First-principles data

- F–Ti pair in polar HfO2 with F on a 3-fold site for Δμ(O) = −2 eV: r2SCAN (Freysoldt) thermal trap depth of the first electron 2.10 eV, structural relaxation energy associated with the first electron 0.876 eV, E_bind 0.0635 eV